Calculated properties

Formula; Symmetry; System; Method; Remark; Result
Si(001)-(2×1):H surface (termination intact outside the sites involved); -; "band of the antisymmetric Si-C stretch of C bonded to four Si (mixed with the rock of SiH3 bonded to C; the higher in wavenumber of 2 such; 2 modes per cell) at the reacting site after the step Si2H6(g) → SiH3* + SiH3* (at the two atoms of one dimer (bare Si and bare C)), slab model with a cell area of 2.4 nm²"; r2SCAN+rVV10; the product may have lower forms; "mean bond distance of the stretching bonds 1.977 Å; longitudinal interatomic force constant (Cartesian IFC) of the bond 6.6 eV/Å²; relative weight of the specified vibration in the band 45 %"
zinc blende AlN with Li on 2.08% of the cation sites and Hf on 4.17% of the cation sites; -; stress-free, one quasi-random Al45Hf2LiN48 cell; r2SCAN+rVV10; the same calculation in HSE06 missed its lab check; calculated E_gap (counting any defect levels) 2.35 eV
bare Co(0001); -; "reaction OMe* + H* → MeOH (ligand's removal by adsorbed hydrogen; following MeOH → OMe* + H*), 0.84 nm² cell"; r2SCAN+rVV10; -; "Bader charge of the reacting O atom at the transition state -1.14 e; Bader charge of the reacting H atom at the transition state 0.22 e"
MoC; P-6m2; Si incorporated on the Mo sublattice; RPBE on r2SCAN geometries; not checked against measurements; solution energy of Si relative to bulk Si and bulk Mo 3.87 eV
amorphous In-Ga-Zn oxide (In:Ga:Zn = 1:2:1); -; "O atom (bonded to 1 In and 2 Ga; 3.03 Å from the defect) at interstitial H (charge -1; as a hydroxyl; nearest metals Zn at 2.5 Å, Zn at 2.5 Å, Ga at 2.6 Å, Ga at 2.6 Å and Ga at 2.9 Å)"; r²SCAN; "such values missed their lab check; a learned potential made the glass; metals trap two of the electrons, and in HSE06 such forms are almost never as stable as charge +1; includes a lasting rearrangement of the glass"; "C_Q (e²qQ/h) of ¹⁷O -4.68 MHz; electric field gradient asymmetry parameter 0.62"
amorphous Ga-Zn oxide (Ga:Zn = 1:1); -; O atom (neighbours Ga at 1.84 Å (which has 4 O), Zn at 1.98 Å (4 O), Zn at 2.04 Å (4 O), Zn at 2.21 Å (4 O)), defect-free, quenched sample 1, 1 eV broadening, energy scale calibrated to ZnO's measured peak; r2SCAN with half a core hole; "not checked against measurements; a learned potential made the glass"; "O K-edge XANES peak height (absolute cross section, peak 1 of 2) 1.23 Mb; X-ray absorption cross-section σ at the 2nd of 2 O K-edge peaks 0.50 Mb"
reaction Al(dmap)I* → Al(dmap)* + I* on Al-terminated Ni2Al3(10-11); -; dmap: 1-dimethylamino-2-propoxide; harmonic transition-state theory on optB88-vdW//rev-vdW-DF2; the same calculation in rev-vdW-DF2 missed its lab check on barriers; "log10 of the forward rate coefficient in s⁻¹ at 200 °C 9.8; log10 of the forward rate coefficient in s⁻¹ at 300 °C 10.3; log10 of the forward rate coefficient in s⁻¹ at 400 °C 10.7; log10 of the reverse rate constant in s⁻¹ at 300 °C, per site at unit coverages 9.6"
bare GaN (10-10) substrate; -; "B atom (in B2H6; bonded to 4 H) of reacted B2H6 (rearranged), areal coverage of 1.01 per square nanometer"; r2SCAN+rVV10; other products may be lower; "distance from B to its nearest bonded H neighbour 1.19 Å; longest B–H bond 1.28 Å; height relative to the topmost heavy atom of the surface before adsorption 2.3 Å"